Computed values

Formula & Symmetry & System & Functional & Remark & EA [eV] & experiment \\
\hline
(110)-oriented monoclinic HfH$_2$Se$_2$ surface & C2/m, No. 12 & 13.2 Å thick & PBEsol & - & 5.32 & - \\
monoclinic ZrSn$_2$S$_2$Se$_4$ & Cm, No. 8 & freestanding sheet, 1 ML & r²SCAN+D3(BJ) & doubtful & 5.60 & - \\
orthorhombic rubidium beryllium fluoride (RbBeF$_3$) & P2$_1$2$_1$2$_1$, No. 19 & (001) surface plane, 18.8 Å thick & HSEsol & - & 0.48 & - \\
(010)-oriented orthorhombic La$_2$OS$_2$ surface & Cmc2$_1$, No. 36 & 15.3 Å thick & PBEsol & - & 2.87 & - \\
(100)-oriented tetragonal ordered Ga$_{0.2}$Al$_{0.8}$As surface & I$\bar{4}$m2, No. 119 & 4.0 Å thick & LDA & - & 3.78 & - \\
(100)-oriented orthorhombic ordered GaP$_{0.6}$Sb$_{0.4}$ surface & Imm2, No. 44 & 8.1 Å thick & PBEsol & - & 4.10 & - \\
AsP$_3$ & - & $\mathrm{Te_{As}}$ in a sheet, 1 in every 12 substituted & r2SCAN & doubtful & 4.33 & - \\
monoclinic strontium technetium oxide (SrTcO$_3$) & C2/m, No. 12 & (110) surface plane, 10.4 Å thick & HISS & - & 2.64 & - \\
(110)-oriented BaAgAsTe₃ surface & P2₁/m & 11.6 Å film & r2SCAN & - & 3.17 & - \\
(010)-oriented monoclinic SrCoTeO$_5$ surface & C2/c, No. 15 & 9.4 Å thick & r2SCAN & - & 4.21 & - \\
PtTeSe4 & - & neutral Se vacancy (next to 1 Pt and 2 Te) in a sheet, 36-atom cell & HSEsol & - & 4.55 & - \\
rhombohedral SrCdAsI & R$\bar{3}$m, No. 166 & freestanding sheet, 1 ML & optB88-vdW & - & 5.02 & - \\
tetragonal barium hafnium oxide (Ba$_2$HfO$_4$) & I4/mmm, No. 139 & (001) surface plane, 20.0 Å thick & PBEsol & doubtful: the cell, or its vacuum, may be too small for this result & 0.85 & - \\
BeGeSb2 & I-42d & (110) surface, 4.1 Å film & HISS & - & 4.37 & - \\
(010)-oriented monoclinic ordered Rb$_{0.2}$Na$_{0.8}$I surface & C2/m, No. 12 & 9.3 Å thick & HSE03 & - & 2.08 & - \\
monoclinic cesium rubidium bismuth sulfide (CsRbBi$_2$S$_4$) & C2, No. 5 & (100) surface plane, 7.8 Å thick & HSE06 & - & 2.13 & - \\
(11$\bar{2}$0)-oriented trigonal InAl$_3$N$_2$P$_2$ surface & P3m1, No. 156 & 5.3 Å thick & PBEsol & - & 4.28 & - \\
tetragonal strontium lead selenide (SrPbSe$_2$) & P4/mmm, No. 123 & (110) surface plane, 15.4 Å thick & HSE06 & - & 3.09 & - \\
trigonal lithium calcium gallium fluoride (LiCaGaF$_6$) & P312, No. 149 & (11$\bar{2}$0) surface plane, 10.2 Å thick & r2SCAN & - & 2.67 & - \\
CdAs2 & Pna21 & (110) surface, 9.9 Å film & PBEsol & - & 3.70 & - \\
monoclinic copper phosphide (CuP$_2$) & P2$_1$/c, No. 14 & (001) surface plane, 13.7 Å thick & PBEsol & - & 5.18 & - \\
monoclinic barium titanium oxide (BaTiO$_3$) & C2/c, No. 15 & (010) surface plane, 10.8 Å thick & r2SCAN & - & 1.45 & BaTiO3 (P4mm): electron affinity 3.82 eV \\
(11$\bar{2}$0)-oriented trigonal InGa$_3$P$_3$Sb surface & P3m1, No. 156 & 10.1 Å thick & HSE06 & - & 3.64 & - \\
cadmium mercury telluride (Cd$_2$HgTe$_3$) & - & (100)-oriented slab, t$_{film}$ ≈ 14 Å, surface ∥ parent {11-20}_hex & PBEsol+D3(BJ)-ATM & - & 4.14 & - \\
Li₂UBr₆ & P3̄1c & atomically thin sheet, 2 layers & rVV10 & not the ground state & 5.17 & - \\
AgHg2InS4 & Cm & (010) surface, 6.2 Å film & PBEsol & - & 4.15 & - \\
ordered GeS$_{0.5}$Te$_{0.5}$ & - & freestanding sheet & HSE06 & doubtful & 3.36 & - \\
monoclinic magnesium zirconium oxide (Mg$_2$ZrO$_4$) & C2/m, No. 12 & (010) surface plane, 5.0 Å thick & HSE06 & - & 2.53 & - \\
trigonal strontium copper selenide (SrCu$_2$Se$_2$) & P$\bar{3}$m1, No. 164 & (11$\bar{2}$0) surface plane, 8.2 Å thick & HSE06 & - & 2.47 & - \\
rhombohedral magnesium vanadium oxide (Mg$_3$V$_2$O$_8$) & R$\bar{3}$m, No. 166 & (0001) surface plane, 9.1 Å thick & PBEsol & - & 5.58 & - \\
Pb4GeTe5 & I4 & (100) surface, 15.0 Å film & HISS & - & 3.63 & - \\
tetragonal cesium gold bromide (Cs$_5$AuBr$_4$) & I4/mmm, No. 139 & (110) surface plane, 14.4 Å thick & HSE12 & - & 1.31 & - \\